Simulation summary

Gd3CdN [Pm-3m]; DFT (r2SCAN); largest atom-resolved magnetic moment 7.03 Bohr magnetons; μ_0M_s 0.00 T; magnitude of the spin polarisation P at the Fermi energy 0.0 %; E(lowest non-FM order) − E(FM) -2 meV per magnetic atom
γ-MnO(OH); r²SCAN+U; largest atom-resolved magnetic moment 3.33 Bohr magnetons; μ_0M_s 0.00 T; E(lowest non-FM order) − E(FM) -37 meV per magnetic atom
Co<sub>2</sub>(AsO<sub>4</sub>)F [I4<sub>1</sub>/amd, No. 141]; DFT (r2SCAN); largest atom-resolved magnetic moment 2.57 Bohr magnetons; μ_0M_s 0.00 T; E(lowest non-FM order) − E(FM) -16 meV per magnetic atom
KCdCrO<sub>3</sub> [P3m1, No. 156]; DFT (r2SCAN) (remark: the magnetic order is undecided); largest atom-resolved magnetic moment 2.53 Bohr magnetons; μ_0M_s 0.46 T; E(lowest non-FM order) − E(FM) 0.0 meV per magnetic atom
MnAl<sub>2</sub>SiO<sub>6</sub> [C2, No. 5]; r²SCAN+U; largest atom-resolved magnetic moment 4.16 Bohr magnetons; μ_0M_s 0.00 T; E(lowest non-FM order) − E(FM) -38 meV per magnetic atom
MnAsO<sub>4</sub> [I4<sub>1</sub>md, No. 109]; r²SCAN+rVV10; largest atom-resolved magnetic moment 3.32 Bohr magnetons; μ_0M_s 0.79 T; magnitude of the spin polarisation P at the Fermi energy 84 %; E(lowest non-FM order) − E(FM) 23 meV per magnetic atom
Y<sub>2</sub>Cu<sub>2</sub>O<sub>5</sub> [Pna2<sub>1</sub>, No. 33]; DFT (r2SCAN); largest atom-resolved magnetic moment 0.64 Bohr magnetons; μ_0M_s 0.00 T; E(lowest non-FM order) − E(FM) -1 meV per magnetic atom
IrPb2 [I4/mmm]; DFT (PBE); largest atom-resolved magnetic moment 0.25 Bohr magnetons; μ_0M_s 0.04 T; magnitude of the spin polarisation P at the Fermi energy 16 %; E(lowest non-FM order) − E(FM) 3.1 meV per magnetic atom